r2SCAN+rVV10 gives a neutral Cr vacancy (site 2 of 4) in Zr3Cr8Al (P3m1) (pure-element reservoirs, 36-atom supercell) a formation energy of 1.76 eV.

DFT-r2SCAN predicts that a neutral Ga vacancy (site 1 of 2) in Ga6AlAs7 (R3) (pure-element reservoirs, 42-atom supercell) (remark: doubtful) has a formation energy of 3.73 eV.

r2SCAN+rVV10 predicts that the (100) surface of La2FeAlO6 (I4/m) (8.1 Å film) (remark: not the ground state) has an ionization energy of 5.30 eV.

DFT-PBEsol predicts that cubic perovskite strontium ferrate(IV) has a volume of 10.8 Å³/atom.

optB88-vdW predicts that P substituting for C in TlBC4N4 (C2/c) (1 in 16) has a theoretical gap between filled and empty levels of 0.800 eV.

DFT-r2SCAN gives the (110) face of Ru2RhNi2Al5 (P4mm) (4.2 Å thick layer) a density of states within about 0.2 eV of the Fermi level of 0.667 states/eV per atom.

DFT-PBEsol gives Ba3Mo2O9 (R-3c) a mean electron effective mass of 2.90 m_e.

DFT-r2SCAN gives Ga2Se5 (I4/m) a mean electron effective mass of 0.25 m_e.

DFT-PBEsol predicts that a substitutional Ta impurity at the Zr site (14-fold site) in Zr5Ga4 (P63/mcm) (1-in-20 replacement) has a density of states within about 0.4 eV of the Fermi level of 0.872 states/eV per atom.

DFT-PBEsol predicts that CsCl-type LaAg has a formation energy of -0.22 eV/atom.

rVV10 gives a substitutional Hg impurity at the Zn site in β-zinc oxalate (1-in-6 replacement) a theoretical widest gap near the Fermi level of 2.947 eV and a theoretical gap between filled and empty levels of 2.947 eV.

DFT-PBEsol gives MgBeC (F-43m) a volume of 9.9 Å³/atom.